DFT results

## CdAu2GeS4 in Pna21, (100) surface
DFT-r2SCAN results
surface energy per unit area: 0.2 J m⁻²

## YBO3 in Cmcm, (100) surface
DFT-r2SCAN results
surface energy per unit area: 0.8 J m⁻²

## K4LiNb5O15 in Pm, (10-5) surface
DFT-r2SCAN results
surface energy per unit area: 0.6 J m⁻²

## Rb2Te2 in Pbam, (110) surface
DFT-r2SCAN results
surface energy per unit area: 0.2 J m⁻²

## MgAg5 in P-62m, (0001) surface
DFT-r2SCAN results
surface energy per unit area: 0.9 J m⁻²

## Zr3O in P6322, (10-10) surface
DFT-r2SCAN results
surface energy per unit area: 1.9 J m⁻²

## Na5Ag2Tl5 in R-3m, (0001) surface
DFT-r2SCAN results
surface energy per unit area: 0.4 J m⁻²

## Y3Bi2Te in I4/mmm, (110) surface
DFT-r2SCAN results
surface energy per unit area: 0.5 J m⁻²

## Ba6Cd2Zn in Fmmm, (021) surface
DFT-r2SCAN results
surface energy per unit area: 0.4 J m⁻²

## CaAg3Ga2 in Cmmm, (100) surface
DFT-r2SCAN results
surface energy per unit area: 0.9 J m⁻²

## CdCN2 in R-3m, (01-12) surface
DFT-r2SCAN results
surface energy per unit area: 0.4 J m⁻²

## LaGa2H2 in P-3m1, (01-11) surface
DFT-r2SCAN results
surface energy per unit area: 0.7 J m⁻²

## L21 ErCu2In, (331) surface
DFT-PBEsol results
surface energy per unit area: 1.5 J m⁻²

## Bi2TiO5 in Cmc21, (100) surface
r2SCAN+rVV10 results
surface energy per unit area: 0.9 J m⁻²

## BiPtSe in P213, (211) surface
r2SCAN+rVV10 results
surface energy per unit area: 0.8 J m⁻²

## ScAl2B6 in P6/mmm, (11-21) surface
DFT-r2SCAN results
surface energy per unit area: 1.9 J m⁻²

## Pd4SnSb3 in Imm2, (100) surface
DFT-r2SCAN results
surface energy per unit area: 0.9 J m⁻²

## SrPtIn4 in Cmcm, (100) surface
DFT-r2SCAN results
surface energy per unit area: 0.8 J m⁻²

## Mg3HfPt4 in Pmma, (100) surface
DFT-r2SCAN results
surface energy per unit area: 1.4 J m⁻²

## TaMo4 in I4/mmm, (112) surface
DFT-r2SCAN results
surface energy per unit area: 3.3 J m⁻²

## Na3Sr2TaO6 in C2/m, (10-1) surface
DFT-r2SCAN results
surface energy per unit area: 0.7 J m⁻²

## ZrFe3 in R-3m, (11-23) surface
DFT-r2SCAN results
surface energy per unit area: 2.5 J m⁻²

## NiCu2Zn in P4/mmm, (111) surface, no spin
DFT-r2SCAN results
surface energy per unit area: 1.6 J m⁻²

## Hf2AuAl3 in R-3m, (12-32) surface
DFT-r2SCAN results
surface energy per unit area: 1.9 J m⁻²

## (C2SF7)(AsF6) in P21/c, (100) surface
r2SCAN+rVV10 results
surface energy per unit area: 0.1 J m⁻²

## KBaGa in P-3m1, (0001) surface
DFT-PBEsol results
surface energy per unit area: 0.1 J m⁻²

## Mg2AsN3 in Cmc21, (001) surface
DFT-r2SCAN results
remark: may be polar
surface energy per unit area: 1.8 J m⁻²

## zinc-blende SiC, (331) surface
DFT-r2SCAN results
remark: may be polar
surface energy per unit area: 3.7 J m⁻²
observed: SiC (phase not stated): mean surface energy = 2.8 J/m² (ceramic)

## Ca3Ga2O6 in R-3m, (10-10) surface
r2SCAN+rVV10 results
remark: perhaps lowered by a distortion
surface energy per unit area: 1.0 J m⁻²

## olivine-type MgAl2S4, (211) surface
r2SCAN+rVV10 results
surface energy per unit area: 0.8 J m⁻²

## LaPdCd in P-62m, (11-21) surface
DFT-r2SCAN results
surface energy per unit area: 0.9 J m⁻²

## Zr5VSb2 in I4/mcm, (110) surface
DFT-r2SCAN results
surface energy per unit area: 1.3 J m⁻²